crystal; space group; functional; remark; E_mix (ref. Pb4Se3Te and Pb4S3Te, both Fmmm) [meV atom⁻¹]
Pb8Se3S3Te2; No. 22; HSEsol; doubtful: it includes the strain energy of another functional's geometry; 13.58